Calculated properties

* MgZn2O3 [Cmc21], Cmc21 ordered phase, 56% dissimilar pairs: GGA-PBE energy difference ΔE with respect to the Cmc21 arrangement having 33% dissimilar-atom pairs -2.750 meV atom⁻¹